Computed values

We ran vdW-DF-cx on a Cu2SiS2Se(010) slab [Imm2, no. 44] (11.0 Å film) and found that its CBM depth below vacuum is 4.04 eV.
We ran DFT-LDA on Pd substituting for Au (next to 6 Al and 3 Sc) in ScAuAl [P-62c] (1 in 12) (remark: doubtful: the cells may differ in a second way, such as a distortion that only some of them made, so their differences needn't come from the stated change) and found that its electronic density of states near the Fermi level (within about 0.4 eV) is 0.392 states/eV per atom.
We ran SCAN+rVV10 on Lu2TiO5 [Cmcm, no. 63] and found that its calculated band gap E_g is 3.46 eV.
We ran GGA-PBEsol on substitutional Mn on the Ni site (Mn_Ni) in awaruite (Ni3Fe) (1 in 24) and found that its energy of substitution is 0.51 eV.
We ran r²SCAN on a neutral In vacancy (site 2 of 4) in In4Ga2PAs5 [P1] (36-atom cell) and found that its mean outward displacement of first-shell atoms from the defect site is -0.278 Å and its maximum host-atom displacement Δr_max is 0.474 Å.
We ran r²SCAN+rVV10 on the (10-11) surface of MgNi6Ge6 [P6/mmm] (3.8 Å film) and found that its electron work function is 4.71 eV.
When Cd3MgZn2Se5Te [Cm, no. 8] is calculated with PET-MAD-S 1.6+D3(BJ) (machine-learned potential), the G_Hill is 18.70 GPa, the aggregate Young's modulus Y (VRH) is 50.04 GPa, the maximum phonon frequency at Γ (simulation cell) is 294.0 cm^-1, the mixing enthalpy with respect to Cm Cd3Zn3Se5Te and Cm Cd3Mg3Se5Te is -7.138 meV atom⁻¹, the Poisson's ratio from the Hill-averaged bulk and shear moduli is 0.338 and the v_L (polycrystal) is 3.820 km s⁻¹.
We ran LAK on ordered Zr2Ta0.5Nb0.5Si2 [P4/m, no. 83] and found that its ΔH_f is -0.86 eV per atom.
We ran r²SCAN on substitutional Ga on the Sb site (Ga_Sb) in chalcostibite CuSbS2 (1 in 8) and found that its length of lattice vector a is 6.107 Å, its cell parameter along the b axis is 3.788 Å, its unit-cell edge length c is 14.48 Å, its doped-site bond distance d_avg, averaged over the 3 nearest neighbours is 2.207 Å and its relative variation of the volume per atom is -0.324 %.
When Sr4Sb2O [I4mm, no. 107] is calculated with SCAN+rVV10, the harmonic average of the effective mass of holes over crystal directions is 0.310 m₀.
We ran GGA-PBEsol on substitutional Ti on the Zr site (Ti_Zr) (next to 3 Ir and 4 P) in Zr2IrP [P-1, no. 2] (1 in 16) and found that its energy of substitution is 0.60 eV.
We ran HSE on CsKAgSb [Ama2, no. 40] and found that its calculated maximum gap around the Fermi energy is 1.849 eV and its calculated ε(lowest unoccupied) − ε(highest occupied) is 1.849 eV.